Computed values

Task: estimate the PBEsol result for trigonal Pt2ZnGe2 (space group P-3m1).
Answer: volume 16.6 Å³ per atom